Calculated properties

At the RPBE on rescaled rev-vdW-DF2 geometries level, a single Ge-for-Si substitution 0.5 Å deep in the Si/Ti-terminated C54-TiSi$_2$(131) slab (axis convention a < b < c) (remark: the same calculation in rev-vdW-DF2 missed its lab check on pure metals; run without spin, though it may be magnetic) shows a ΔE$_{sub}$ (Ge from Ge(s), Si to Si(s)) of 0.07 eV and an impurity segregation energy, E(this site) − E(same site type 4.6 Å deep) of -0.26 eV.
At the RPBE + dilute-defect thermodynamics level, Pd$_2$Si (P$\bar{6}$2m) (Si-rich by 0.2 at.%) (remark: the same calculation in r2SCAN missed its lab check on diffusion in compounds; a lower path may exist; may depend on the cell's size; the crystal distorts easily, so it may depend on the cell) shows an effective diffusion activation energy parallel to c at 300 °C, divacancy mechanism, including formation and migration terms of 2.66 eV.
According to HSE06 hybrid DFT, a near-interface Si dangling bond backed by three N, Si$_3$N$_4$ on the polar faces of Al$_{0.25}$Ga$_{0.75}$N (5.1 Å into amorphous Si$_3$N$_4$ from interface 2 (N face, (000$\bar{1}$), of Al$_{0.25}$Ga$_{0.75}$N)) (remark: one site in one model; this method missed its lab check) has a vertical charge transition level above the Al$_{0.25}$Ga$_{0.75}$N VBM (charge +1 → 0) of 3.44 eV, an ionic relaxation energy in charge state 0 after a vertical transition from charge state +1 of 1.60 eV, a vertical charge transition level above the Al$_{0.25}$Ga$_{0.75}$N VBM (charge 0 → +1) of 0.74 eV, an ionic relaxation energy in charge state +1 after a vertical transition from charge state 0 of 1.11 eV and a configuration-coordinate difference ΔQ between the +1 and 0 charge states of 2.4 amu^½ Å.
At the ωB97M-V//ωB97X-D3(BJ) level, gaseous Sn(O2CH) (name: (formato)tin) shows a weight of Sn-centered 5p orbitals in the rearranged anion's excess-electron orbital of 97 % and an RMS radius of the excess-electron orbital in the rearranged anion of 2.1 Å.
According to r2SCAN with HSE06 band edges, La on Al's site in alpha-AlF3 (R-3c) (in the growth that favours it most, with chemical potentials relative to the elements of -2.52 eV for La and 0 eV for Al) (remark: not converged with the cell's size; not checked against measurements) has an energy of formation for net charge 0 with the electron chemical potential at the VBM of 3.08 eV.
According to rev-vdW-DF2 on r2SCAN+rVV10 geometries, one Ir adatom on free-standing monolayer 1H-MoS$_2$ with three vacant S columns around one ring (remark: the same calculation in r2SCAN+rVV10 missed its lab check; may not be converged) has a transition-state energy for penetration relative to the free atom of -6.88 eV and a transition-state energy of through-layer migration, adatom on the pristine layer as reference of -3.42 eV.
At the RPBE on rescaled r2SCAN geometries level, vacancy-trapped bromine in W (Im$\bar{3}$m) (Br in 14-fold W coordination) (remark: not checked against measurements; the small cell strains the interstitial, raising its energy) shows an interstitial Br–vacancy binding energy without zero-point correction (positive = attractive) of 9.51 eV and a trapping energy of interstitial bromine at the vacancy (positive if trapping is favourable, including r2SCAN zero-point energy) of 9.55 eV.
At the r2SCAN+rVV10 with PBEsol's Born charges and ε∞ level, TiO$_2$ (anatase, 8 f.u. cell, 5 Sn in place of Ti) (single SQS, zero stress, space group P2, ideal anatase axes with a ≤ b, single domain at 0 K and constant strain) (remark: this method missed its lab check) shows a dielectric constant along b between fields of ±1 MV/cm of 16.0, an induced dipole moment per unit volume along b at 1 MV/cm (dielectrically stiffer sense) of 1.32 μC/cm2, a stored energy density ∫E dP from 0 to 1 MV/cm along b, on the stiffer side of the P–E curve of 0.66 J/cm³, an electric-field-induced polarisation under 1 MV/cm in the more polarisable sense of the b axis of 1.33 μC/cm2 and an energy storage density at 1 MV/cm along b, in the softer direction of 0.67 J/cm³.